AuAg2Cd in No. 156, in the AuAg2In lattice
functional: PBE
average nearest-neighbor distance: 2.946 Å
average Cd-site bond length (12 nearest neighbors): 3.035 Å